Computed values

At the r²SCAN level, Al-terminated CsCl-type NiAl(100) with 7.6 F atoms per nm², deposited at random and annealed (sample-averaged (N = 2), 131 Å² surface area per cell) (remark: not checked against measurements) shows a fraction of reflected electrons that keep their in-plane wavevector of 0.44 and a fraction of electrons reflected into another band of 0.06. According to r²SCAN, RhAl(110) (CsCl prototype) with randomly placed, subsequently annealed C atoms at an areal density of 8.0 per nm² (sample-averaged (N = 2), 100 Å² surface area per cell) (remark: not checked against measurements; a wider cell would probably scatter more) has a fraction of reflected electrons that keep their in-plane wavevector of 0.50 and a fraction of electrons reflected into another band of 0.34. According to r²SCAN, fcc Cu(110) with 8.3 H atoms per nm², deposited at random and annealed (mean of 2 samples, 108 Å² surface cell) (remark: not checked against measurements; the samples are probably one ordered structure) has a fraction of reflected electrons that keep their in-plane wavevector of 0.31 and a fraction of electrons reflected into another band of 0.00. At the r²SCAN level, face-centered cubic Rh(100) with randomly deposited, annealed O at an areal density of 14.7 atoms/nm² (sample-averaged (N = 2), 116 Å² surface area per cell) (remark: not checked against measurements) shows a fraction of reflected electrons that keep their in-plane wavevector of 0.61 and a fraction of electrons reflected into another band of 0.37. At the r²SCAN level, C deposited randomly on bcc Mo(110) to an areal density of 8.0 atoms nm⁻² and annealed (sample-averaged (N = 2), 112 Å² surface area per cell) (remark: not checked against measurements) shows a fraction of reflected electrons that keep their in-plane wavevector of 0.29 and a fraction of electrons reflected into another band of 0.43. According to r²SCAN, H deposited randomly on bcc W(110) to an areal density of 7.9 atoms nm⁻² and annealed (sample-averaged (N = 2), 114 Å² surface area per cell) (remark: not checked against measurements) has a fraction of reflected electrons that keep their in-plane wavevector of 0.80 and a fraction of electrons reflected into another band of 0.13. According to r²SCAN, C54 TiSi2(001) with 7.6 N atoms per nm², deposited at random and annealed (mean of 2 samples, 157 Å² surface cell, with a the shortest axis and c the longest) (remark: not checked against measurements; the bare face reconstructs in this cell) has a fraction of reflected electrons that keep their in-plane wavevector of 0.28 and a fraction of electrons reflected into another band of 0.57. According to r²SCAN, hcp Ru(10-10) roughened by 0.5 monolayer of its own atoms on random lattice sites and then with 7.6 O atoms per nm², deposited at random and annealed (mean of 2 samples, cut with its top layer 0.78 Å above the next, 92 Å² surface cell) (remark: not checked against measurements) has a fraction of reflected electrons that keep their in-plane wavevector of 0.30 and a fraction of electrons reflected into another band of 0.58. At the r²SCAN level, Al-terminated C2/m CuAl(001) under a thin melt-quenched SiO2 layer (layer of 39 atoms per nm², mean of 2 samples, cut with its top layer 0.22 Å above the next (Al) layer, termination variant 1, 146 Å² surface cell, cell with β = 125°) (remark: not checked against measurements; a learned potential made the layer; the bare face reconstructs in this cell) shows a fraction of reflected electrons that keep their in-plane wavevector of 0.32 and a fraction of electrons reflected into another band of 0.58. According to r²SCAN, fcc Ir(111) roughened by a half-monolayer strip of its own atoms between two straight steps (terraces ~14.1 Å wide, 77 Å² lateral cell) (remark: not checked against measurements) has a fraction of reflected electrons that keep their in-plane wavevector of 0.28 and a fraction of electrons reflected into another band of 0.42. According to r²SCAN, SiO2-capped hcp Ru(11-20) with a thin, melt-quenched cap (layer areal density 38 atoms/nm², average of 2 samples, 80 Å² in-plane cell) (remark: not checked against measurements; a learned potential made the layer) has a fraction of reflected electrons that keep their in-plane wavevector of 0.54 and a fraction of electrons reflected into another band of 0.54. According to r²SCAN, Al-terminated θ-CuAl2(110) roughened by 0.75 monolayer of its own atoms on random lattice sites (mean of 2 samples, cut with its top layer 1.35 Å above the next (Al) layer, termination variant 1, 163 Å² surface cell) (remark: not checked against measurements) has a fraction of reflected electrons that keep their in-plane wavevector of 0.30 and a fraction of electrons reflected into another band of 0.48. According to r²SCAN, Al-terminated C2/m CuAl(001) with one adsorbed N atom per cell (cut with its top layer 0.22 Å above the next (Al) layer, termination variant 1, 146 Å² surface cell, cell with β = 125°) (remark: not checked against measurements; the bare face reconstructs in this cell) has a fraction of reflected electrons that keep their in-plane wavevector of 0.45 and a fraction of electrons reflected into another band of 0.53. At the r²SCAN level, CsCl-type IrAl(110) with one surface Al vacancy per cell (101 Å² surface cell) (remark: not checked against measurements; a wider cell would probably scatter more) shows a fraction of reflected electrons that keep their in-plane wavevector of 0.85 and a fraction of electrons reflected into another band of 0.11. According to r²SCAN, D022 Al3Hf(112) with one adsorbed Cl atom per cell (cell cross-section parallel to the surface: 116 Å²) (remark: not checked against measurements) has a fraction of reflected electrons that keep their in-plane wavevector of 0.66 and a fraction of electrons reflected into another band of 0.23. According to r²SCAN, CsCl-type NiAl(110) under a thin melt-quenched SiO2 layer deposited with about 4 extra O atoms per nm² (layer areal density 43 atoms/nm², average of 2 samples, 93 Å² in-plane cell) (remark: not checked against measurements; a learned potential made the layer) has a fraction of reflected electrons that keep their in-plane wavevector of 0.36 and a fraction of electrons reflected into another band of 0.11. At the r²SCAN level, fcc Ir(111) under a thin melt-quenched Al2O3 layer (layer of 49 atoms per nm², mean of 2 samples, 102 Å² surface cell) (remark: not checked against measurements; a learned potential made the layer) shows a fraction of reflected electrons that keep their in-plane wavevector of 0.44 and a fraction of electrons reflected into another band of 0.50. According to r²SCAN, clean, atomically flat fcc Al(100) (cell cross-section parallel to the surface: 128 Å²) (remark: not checked against measurements) has a fraction of reflected electrons that keep their in-plane wavevector of 1 and a fraction of electrons reflected into another band of 0.00. According to r²SCAN, the Si-terminated (111) surface of fluorite CoSi2 after random deposition of 8.2 C atoms/nm² and annealing (2 samples averaged, outermost atomic plane 0.77 Å from the next (Co) plane at cleavage, simulation cell area 147 Å²) (remark: not checked against measurements) has a fraction of reflected electrons that keep their in-plane wavevector of 0.36 and a fraction of electrons reflected into another band of 0.52. At the r²SCAN level, L12 Al3Lu(111) under a thin melt-quenched Al2O3 layer (layer areal density 50 atoms/nm², average of 2 samples, 120 Å² in-plane cell) (remark: not checked against measurements; a learned potential made the layer) shows a fraction of reflected electrons that keep their in-plane wavevector of 0.33 and a fraction of electrons reflected into another band of 0.43. At the r²SCAN level, D019 Al3Y(0001) with a flat, clean surface (cell cross-section parallel to the surface: 137 Å²) (remark: not checked against measurements) shows a fraction of reflected electrons that keep their in-plane wavevector of 1 and a fraction of electrons reflected into another band of 0.20. According to r²SCAN, CsCl-type ScAl(110) with one adsorbed Cl atom per cell (128 Å² surface cell) (remark: not checked against measurements; the bare face reconstructs in this cell) has a fraction of reflected electrons that keep their in-plane wavevector of 0.87 and a fraction of electrons reflected into another band of 0.04. According to r²SCAN, MnP-type NiSi(010) with one surface Ni vacancy per cell (cell cross-section parallel to the surface: 114 Å²) (remark: not checked against measurements) has a fraction of reflected electrons that keep their in-plane wavevector of 0.78 and a fraction of electrons reflected into another band of 0.32. According to r²SCAN, fcc Cu(111) under a thin melt-quenched Si3N4 layer (layer of 47 atoms per nm², mean of 2 samples, 89 Å² surface cell) (remark: not checked against measurements; a learned potential made the layer) has a fraction of reflected electrons that keep their in-plane wavevector of 0.20 and a fraction of electrons reflected into another band of 0.00.